First-principles data

- YIr3Ga2 in P6/mmm: r²SCAN ω_max(Γ) without LO-TO splitting 298 cm-1, minimum optical vibrational frequency -39 cm-1